r2SCAN+D3(BJ) run on cubic LaCu4In (F-43m), +2% equibiaxial strain in (001), other strain components zero finished: strain energy = 8.965 meV per atom, ⟨σ∥⟩ (tension positive) = 4.199 GPa
PET-OMat-S (machine-learned potential) run on Ac2SeSBr2 (P-4m2), +0.5% biaxial strain in the (001) plane finished: strain energy = 0.494 meV per atom, ⟨σ∥⟩ (tension positive) = 0.472 GPa
r2SCAN+rVV10 run on monoclinic BaCaNi (P21/m), -2% axial strain in the [100] direction finished: strain energy = 0.671 meV per atom, uniaxial stress (tension positive) = -0.309 GPa
rev-vdW-DF2 run on PdO2 (P63mc), +1% biaxial strain in the (0001) plane finished: strain energy = 2.327 meV per atom, ⟨σ∥⟩ (tension positive) = 3.351 GPa
MACE-MPA-0 (machine-learned potential) run on monoclinic Cd2HgSe3 (Cc), +1.5% equibiaxial strain in (001), other strain components zero finished: strain energy = 3.763 meV per atom, ⟨σ∥⟩ (tension positive) = 1.281 GPa
r2SCAN run on tetragonal IrPtSn4 (P4/mmm), under biaxial strain of -1.6% in the (001) plane finished: strain energy = 4.402 meV per atom, ⟨σ∥⟩ (tension positive) = -2.501 GPa
HISS run on tetragonal TaAs (I41md), +1.5% axial strain in the [001] direction finished: strain energy = 2.806 meV per atom, uniaxial stress (tension positive) = 3.516 GPa
HSE06 run on In5NP2As2 (R3m), -1.6% biaxial strain in the (0001) plane finished: strain energy = 5.568 meV per atom, ⟨σ∥⟩ (tension positive) = -2.225 GPa
LDA run on tetragonal MgAg2TiSe4 (I-4), +1.5% shear deformation between [110] and [001] finished: strain energy = 0.223 meV per atom, shearing stress = 0.192 GPa
MACE-MPA-0 (machine-learned potential) run on hexagonal BaNiO3 (P63mc), +2.4% axial strain in the [1-100] direction finished: strain energy = 3.549 meV per atom, uniaxial stress (tension positive) = 3.493 GPa
r2SCAN+D3(BJ)-ATM run on monoclinic AlPO4 (P21), under biaxial strain of -2.4% in the (001) plane finished: strain energy = 2.183 meV per atom, ⟨σ∥⟩ (tension positive) = -1.053 GPa
r2SCAN run on monoclinic HgTl2PbCl4 (C2/m), under biaxial strain of -3% in the (100) plane finished: strain energy = 4.439 meV per atom, ⟨σ∥⟩ (tension positive) = -0.769 GPa